DFT results

1. HCOOH* → CHOH* + O* reaction on toluene-precovered (1.1 toluene/nm²) Mo(110), slab area 1.75 × 10⁻¹⁴ cm² per cell: RPBE//rev-vdW-DF2 (remark: the clean surface's cell may differ in width) ΔΔE_TS (covered − clean, each vs. gas phase) 0.20 eV